initially bare wurtzite ZnO(10-10), after adsorbing 3.0 HF per nm², reaction HF(g) → HF(surface, split or whole), 1.34 nm² cell by RPBE//r2SCAN+rVV10 (remark: not checked against measurements) → mean reaction energy between zero coverage and this coverage -1.27 eV, mean energy of reaction for raising the coverage from 1.5 per nm² to this value -1.24 eV
initially clean m-HfO2(-111) after O → 2 Br exchange at 0.8 O sites per nm², reaction O(surface) + Br2(g) → 2 Br(surface) + 1/2 O2(g), surface area of 1.31 nm² per cell by RPBE//r2SCAN+rVV10 (remark: not checked against measurements) → mean reaction energy between zero coverage and this coverage 0.09 eV
Si(111) bearing one Cl per top Si atom, following adsorption of 1.7 Cl per nm², reaction Cl(g) → Cl(surface), surface area of 1.15 nm² per cell by HSE06//r2SCAN+rVV10 (remark: r2SCAN+rVV10 missed its lab check on metals; a rebuilt layer, which a real surface needn't reach) → mean reaction energy between zero coverage and this coverage -1.47 eV
initially bare Pt(111), after adsorbing 1.2 Cl per nm², reaction 1/2 Cl2(g) → Cl(surface), 0.80 nm² cell by r2SCAN+rVV10 (remark: this method missed its lab check; r2SCAN+rVV10's magnetism here may be an artefact) → mean reaction energy between zero coverage and this coverage -1.68 eV